PBEsol run on Mg3Sc4Cu [P4/mmm], (110) surface, 4.6 Å film finished: γ_surf = 1.14 J/m²
HSE06 run on trigonal Rb2LiCoCl6 [No. 164], (11-20) face, film 6.8 angstroms in thickness finished: γ_surf = 0.16 J/m²
r²SCAN run on hexagonal Ru4Rh3 [No. 176], (0001) face, film 10.7 angstroms in thickness finished: γ_surf = 2.63 J/m²
r2SCAN+SOC run on orthorhombic MgZr3Pt2PdAl2 [No. 38], (010) face, film 6.2 angstroms in thickness finished: γ_surf = 2.16 J/m²
SOGGA run on Cs3PtO4 [I4/mmm], (100) surface, 16.8 Å film (remark: doubtful: it includes the strain energy of another functional's geometry) finished: γ_surf = 0.40 J/m²
r²SCAN run on tetragonal Ti5RhPd4 [No. 123], (110) face, film 8.0 angstroms in thickness finished: γ_surf = 1.97 J/m²
r2SCAN+D3(BJ) run on Zr2Ta2Rh [I4/mmm], (101) surface, 6.5 Å film (remark: doubtful: it includes the strain energy of another functional's geometry) finished: γ_surf = 2.65 J/m²
SevenNet-l3i5 (machine-learned potential) run on monoclinic Ta3GeSi5 [No. 5], (001) face, film 19.8 angstroms in thickness finished: γ_surf = 1.70 J/m²